{"formula": "Sc₈C₃O", "sg": "#166", "xc": "r2SCAN meta-GGA", "absorptive part of the interband relative permittivity at 3 eV": 7.4, "absorptive part of the interband relative permittivity at 5 eV": 7.0}
{"formula": "LaAgAl3", "sg": "I4mm", "xc": "r2SCAN meta-GGA", "mean La Bader volume [Å^3]": 23.5, "mean Ag Bader volume [Å^3]": 30.6, "mean Al Bader volume [Å^3]": 17.1}